Computed values

Compound & Space group & Functional & Calculated band-gap energy [eV] \\
\hline
Ni$_{6}$SiSb & No. 123 & HISS & 0.00 \\